DFT results

W(BO3)2 in P-3 by HSE06 -> computed least direct gap 4.21 eV